Simulation summary

* amorphous SiO2 with 4.1 OH per nm², band of the Si-O stretch of OH bonded to Si (mixed with the bend of OH bonded to Si; motion of the slab's own bonds; the higher in wavenumber of 2 such; one mode per cell) at the reacting site after the step O-H* + O-SiMe2(NMe2)* → (O)2SiMe2* + HNMe2 (earlier: SiMe2(NMe2)2 binds at O-H and loses NMe2 as HNMe2), 1.5 nm² cell: PBEsol (remark: not checked against measurements; one small patch, and a learned potential made the glass; the product may have lower forms) infrared intensity (per cell, field normal to the surface) 22 km/mol
* amorphous InGaZnO4 slab bearing 6.9 OH per square nanometer of surface, band of the O-H stretch of weakly hydrogen-bonded OH bonded to Ga and In (one mode per cell) at the reacting site after the step O-H* + O-Si(SiCl3)Cl2* → (O)2Si(SiCl3)Cl* + HCl (earlier: Si2Cl6 binds at O-H and loses Cl as HCl; SiCl3 = trichlorosilyl), 1.2 nm² supercell: PBEsol (remark: not checked against measurements; one small patch, and a learned potential made the glass; another conformer than in r2SCAN+rVV10; a dipole slope is far from the other methods'; the product may have lower forms) infrared intensity (per cell, field normal to the surface) 21 km/mol
* bare Ru(0001), band of the antisymmetric Ti-Cl stretch of Cl bonded to Ru and Ti (one mode per cell) at the reacting site after the step TiCl4 → TiCl3* + Cl*, 1.0 nm² cell: rev-vdW-DF2 (remark: not checked against measurements; the product may have lower forms) infrared intensity (per cell, field normal to the surface) 0.0 km/mol
* clean (2 × 1) Si(001) surface, band of the rock of SnH2 bonded to Ge (mixed with the torsion of SnH2 bonded to Ge; one mode per cell) at the reacting site after the step SnH4(g) → SnH3* + H* (at neighbouring atoms of two dimers in one row (bare Si and bare Ge)), 2.4 nm² supercell: PBEsol (remark: not checked against measurements; the product may have lower forms; rough, from few k-points) infrared intensity (per cell, summed over both in-plane directions) 11 km/mol
* bare Mo(110), band of the C-H stretch of CH3 bonded to C (one mode per cell) at the reacting site after the step Pt(MeCp)Me3 → Pt(MeCp)Me2* + Me*, 1.1 nm² cell: r²SCAN+rVV10 (remark: not checked against measurements; other bonds also changed, which the equation doesn't show; the product may have lower forms) infrared intensity (per cell, field normal to the surface) 1.6 km/mol
* β-phase Si3N4 (0001) surface with areal densities of 6.0 NH2/nm² and 6.0 NH/nm², band of the Si-N stretch of NH2 bonded to Si (2 modes per cell) at the reacting site before the step N-HfCl(NH2)2* + NH3 → N-Hf(NH2)3* + HCl (earlier: HfCl4 binds at N-H and loses Cl as HCl, then NH3 replaces the grafted group's Cl with NH2, releasing HCl (twice)), 1.5 nm² supercell: PBEsol (remark: not checked against measurements; less sure, as it couples to atoms that were held) infrared intensity (per cell, field normal to the surface) 13 km/mol